Calculated properties

compound  system  functional  remark  result
OH-terminated amorphous SiO2 (4.1 OH nm⁻²)  reaction [C5H8N2]H* + RuO4 → [C5H8N2]ORuO2(OH)* at a full inhibitor layer of 1,3-dimethylimidazol-2-ylidene (bound by IMe + H* → C5H9N2*; 0.7 per nm²), lateral cell area: 1.45 nm²  r2SCAN+rVV10  one patch of a glass that a learned potential made; the slab has a lower form  atoms-in-molecules (AIM) charge of the reacting C atom at the transition state 0.54 e; atoms-in-molecules (AIM) charge of the reacting H atom at the transition state 0.27 e
amorphous InGaZnO4  O atom (bonded to 1 In, 1 Ga and 2 Zn; 3.23 Å from the defect) at interstitial H (charge +1; as a hydroxyl; nearest metals Ga at 2.4 Å, Ga at 2.6 Å, In at 2.7 Å, In at 2.8 Å and In at 2.8 Å)  LAK on r2SCAN geometries  such values missed their lab check; a learned potential made the glass  oxygen-17 quadrupolar coupling C_Q 3.85 MHz
AlF3 on Al/Ir-terminated IrAl(110)  -  detailed balance with unit sticking on optB88-vdW//rev-vdW-DF2  the same calculation in rev-vdW-DF2 missed its lab check on binding energies  log10(k_des/s⁻¹) at 200 °C -6.6; log10(k_des/s⁻¹) at 300 °C -2.5; log10(k_des/s⁻¹) at 400 °C 0.3
clean (0001) surface of ruthenium  reaction C4H10N* + H2O → BuNH2 + OH* at a full inhibitor layer of butylamine (bound by BuNH2 → C4H10N* + ½ H2; 2.5 per nm²), lateral cell area: 1.57 nm²  r2SCAN+rVV10  -  atoms-in-molecules (AIM) charge of the reacting C atom at the transition state -0.32 e; atoms-in-molecules (AIM) charge of the reacting N atom at the transition state -1.04 e; atoms-in-molecules (AIM) charge of the reacting O atom at the transition state -1.17 e; atoms-in-molecules (AIM) charge of the reacting H atom at the transition state 0.51 e